[DFT-r2SCAN] BaYNi [Cmcm]: E_form = -0.1 eV/atom
[DFT-PBEsol] Ti6Si2B [P-62m]: E_form = -0.7 eV/atom
[DFT-r2SCAN] UOs2 [P6_3/mmc]: E_form = -0.2 eV/atom
[DFT-r2SCAN] AgZn4 [Immm]: E_form = 0.0 eV/atom
[DFT-r2SCAN] Y3Mg5 [Cmmm]: E_form = -0.1 eV/atom
[DFT-r2SCAN] GdHgCd2 [Cmcm]: E_form = -0.4 eV/atom
[DFT-r2SCAN] PuPt2 [Fd-3m]: E_form = -1.0 eV/atom; vs experimental value: formation enthalpy -190 kJ/mol, or -0.656 eV/atom (298 K, Knudsen effusion mass spectrometry)
[DFT-r2SCAN] Ti4CuGa5 [P4/m]: E_form = -0.5 eV/atom